the aqueous cleavage of the Si-C bond of Si(OH)3-CH2SiH3 (a cluster model of SiC or SiCO) by OH⁻ with N(CH3)4⁺ (3 further explicit waters, etchant at 1 mol/L, its parts already together, associative path) was studied in LC-ωPBE-D3(BJ)/SMD//B3LYP-D4 (remark: this method missed its lab check), where its Gibbs energy of the reactant complex relative to the separated reactants (25 °C) equals -10.7 kJ/mol, its Gibbs energy of the first transition state relative to the separated reactants (Si-O forms, 25 °C) equals 53.4 kJ/mol, its Gibbs energy of the intermediate relative to the separated reactants (adduct, 25 °C) equals 24.9 kJ/mol, its Gibbs energy of the second transition state relative to the separated reactants (Si-C breaks and H transfer, 25 °C) equals 105.8 kJ/mol and its Gibbs energy of the product complex relative to the separated reactants (25 °C) equals -89.7 kJ/mol. gaseous Rh(NH2) (name: amidorhodium) was studied in B2GP-PLYP-D3(BJ)//ωB97X-D3(BJ) (remark: not checked against measurements; an electronic state is unsure; not a one-electron transition, so may not be a spectrum's first strong band), where its anion vertical detachment energy equals 0.81 eV. one Ir atom on freestanding graphene containing a 55-77 Stone-Wales defect was studied in r2SCAN+rVV10 (remark: this method missed its lab check; the atom heals the defect; the highest hop lies on one face, not in the crossing), where its energy relative to the free atom (at the transition state for passing through) equals -0.45 eV, its energy relative to bulk Ir (at the transition state for passing through) equals 7.14 eV and its energy relative to an adatom on the pristine sheet (at the transition state for passing through) equals 0.74 eV. an isolated pair of neutral Na and S atoms (lowest electronic state found, head-on collision, by centre-of-mass energy) was studied in scalar-relativistic Hartree-Fock (remark: not checked against measurements), where its distance of closest approach (at 1 eV) equals 1.857 Å, its distance of closest approach (at 3 eV) equals 1.699 Å, its distance of closest approach (at 10 eV) equals 1.429 Å, its distance of closest approach (at 30 eV) equals 1.101 Å, its distance of closest approach (at 100 eV) equals 0.802 Å and its distance of closest approach (at 300 eV) equals 0.591 Å. Within r2SCAN, a Ga atom (neighbours O at 1.82, 1.87 and 1.91 Å; H at 1.57 Å; nearest metal In at 2.91 Å; 1.57 Å from the defect) at interstitial H (charge -1; as H on metal; nearest metals Ga at 1.6 Å, In at 2.1 Å, In at 2.7 Å, Zn at 3.3 Å and In at 3.4 Å) in amorphous InGaZnO4 (remark: such values missed their lab check; a learned potential made the glass; usually not the lowest form at this charge) is found to have a quadrupole coupling C_Q of ⁷¹Ga of 21.7 MHz and a field-gradient asymmetry η of 0.54. gaseous OsI2⁺ (sextet, cation of: osmium diiodide) was studied in r2SCAN-D4//ωB97X-D3(BJ), where its electronic energy of the quartet relative to the sextet equals 0.20 eV. Within RPBE ΔSCF on r2SCAN+rVV10 geometries, an O atom (in OH; bonded to H, and to 2 Ru of the surface) of the adsorbed product of the step H2O → OH* + H* (H2O dissociates at a bond to H) on Ru(0001)-(2×2) with 0.25 ML of O in hcp sites (coverage 0.99 per nm²) (remark: the product may have lower forms) is found to have a core-level O 1s binding energy (from the Fermi level, calibrated to one measured line) of 530.84 eV. Ti-substituted Pca2₁ Hf₀.₅Zr₀.₅O₂, 9.38% of cation sites (stress-free, one quasi-random Zr15Hf14Ti3O64 cell) was studied in r2SCAN+rVV10, where its volume per cation site equals 33.18 Å³ and its mean polar displacement of the anions from their fluorite sites equals 0.268 Å. Within r2SCAN + T-matrix and Boltzmann transport, a gold atom occupying a zinc lattice site (Au_Zn) in wurtzite zinc monoxide (P6₃mc) (charge -1, Au relaxed off the site, no free-carrier scattering, 1e20 defects/cm³) (remark: this method missed its lab check on dopants that give free carriers; the defect's scattering is probably a little low; the longest shear waves are probably too slow) is found to have a mean phonon-defect scattering rate from the force-constant change alone (0.5 THz) of 0.054 ns⁻¹ and a mean phonon-defect scattering rate from the force-constant change alone (1 THz) of 0.78 ns⁻¹. Within r2SCAN+rVV10//rev-vdW-DF2, CH on γ-phase TiAl(110) with Al termination (1.37 nm² cell) (remark: not checked against measurements; the slab's lower magnetic state isn't used) is found to have a mean formation energy per adsorbate (0.7 per nm², against CH4(g) and H2(g)) of 0.75 eV, a mean formation energy per adsorbate (2.2 per nm², against CH4(g) and H2(g)) of 0.74 eV, a mean formation energy per adsorbate (4.4 per nm², against CH4(g) and H2(g)) of 0.89 eV and a mean formation energy per adsorbate (6.6 per nm², against CH4(g) and H2(g)) of 1.13 eV. Within rev-vdW-DF2//r2SCAN+rVV10, the etch step (*Si)SiF3 + F(g) → *Si• + SiF4(g) (F• breaking the last Si-Si back bond; once the site has reacted with 2 F2; Ge in place of one of the site's Si neighbours) on (2×1)-reconstructed Si(100) carrying one F on every dimer atom (1.18 nm² cell) (remark: not checked against measurements; its electronic state is in doubt) is found to have a reaction energy (from the separated reactants to the adsorbed products, before desorption) of -4.80 eV and a desorption energy of the gaseous product of 0.37 eV. Within LAK on r2SCAN geometries, an O atom (bonded to 1 In, 2 Ga and 1 Zn; to 1 In and 2 Ga without the defect; 2.95 Å from the defect) at an O vacancy holding two H (charge 0; as two H on metals; the missing O was bonded to 2 In and 1 Zn; nearest metals In at 2.0 Å, Zn at 2.3 Å, In at 2.4 Å, Ga at 2.8 Å and Ga at 3.4 Å) in In-Ga-Zn oxide (amorphous, 3:2:1 metal atomic ratio) (remark: such values missed their lab check; a learned potential made the glass) is found to have a quadrupole coupling C_Q of ¹⁷O of 2.44 MHz.